Q: What does PET-MAD corrected by r2SCAN give for Zr3N (space group Pnma) (temperature: 1200)?
A: The maximum minus minimum axial CTE (300–1200 K, MD with a DFT-corrected MLIP) is 2.0 ppm/K.